Computed values

| compound | case | method | remark | result |
|---|---|---|---|---|
| H3PO4-assisted hydrolysis of the Ge–Ge bond in the germanium cluster model GeH2(GeH3)-GeH3 in aqueous solution | 3 further explicit waters, etchant at 1 mol/L, direct path with no adduct | ωB97M-V/C-PCM//B3LYP-D4 | this method missed its lab check; in ωB97M-V/SMD it lies below a neighboring minimum, so is no barrier from that side | Gibbs energy of the second transition state relative to the separated reactants (H transfer, 25 °C) 164.7 kJ/mol |
| aqueous cleavage of the Si-O bond of Si(CH2Cl)(OH)2-OSiH3 (a cluster model of a low-k film or a silane's monolayer) by HF with H3O⁺ | 3 further explicit waters, etchant at 1 mol/L, its parts already together, associative path | PBE0-D3(BJ)/SMD//B3LYP-D4 | this method missed its lab check; in ωB97M-V/SMD it lies below a neighboring minimum, so is no barrier from that side | Gibbs energy of the second transition state relative to the separated reactants (H transfer, 25 °C) 47.1 kJ/mol |
| oxidative reaction between the HO2⁻ ion and the Si–H bond of SiH(SiH3)2–H (a molecular model of silicon) in aqueous medium | 1 further explicit water, etchant at 1 mol/L, multistep oxidation | ωB97M-V/C-PCM//B3LYP-D4 | this method missed its lab check; probably too high, as this functional overestimates saddles with a long O-O bond; with so few waters the separated reactants lie too high, so the etchant seems too reactive | Gibbs energy of the second transition state relative to the separated reactants (H-O forms, Si-H breaks and O-O breaks, 25 °C) 56.3 kJ/mol |
| aqueous-phase scission of the Si-C linkage by F⁻ in the SiF3-CH3 cluster representing a low-κ organosilicate dielectric | no further explicit waters, etchant at 1 mol/L, associative path | ωB97M-V/C-PCM//B3LYP-D4 | this method missed its lab check; no saddle was found, so a constrained structure stands in for it; with so few waters the separated reactants lie too high, so the etchant seems too reactive | Gibbs energy of the second transition state relative to the separated reactants (Si-C breaks, 25 °C) 161.9 kJ/mol |